Calculated properties

| formula | case | functional | remark | result |
|---|---|---|---|---|
| bond-breaking step MoOF₄* → MoF₄* + O* on oxygen-precovered molybdenum (110), 8.0 O nm⁻² | simulation cell of 1.12 nm² in the surface plane | rev-vdW-DF2 | this method puts whole depositions too far uphill; the layer rearranges into a higher form than its reference, and a lower one may exist | reaction energy relative to isolated adsorbed species, without coadsorbate interactions -0.68 eV |
| vitreous Si₃N₄ | reaction Si-N + H2 → Si-H + H-N of one molecule with one Si-N bond, single typical site: bond length 1.74 Å, Si under attack with 4 N neighbors, departing N with 3 Si neighbors and angles to the bond of 93° and 145° | rev-vdW-DF2 on r2SCAN+rVV10 geometries | the same calculation in r2SCAN+rVV10 missed its lab check on reaction energies; a learned potential made the glass; the attacked bond doesn't fully break | energy change on reaction, starting from the free gas and the gas-free glass (negative when favoured) 1.16 eV |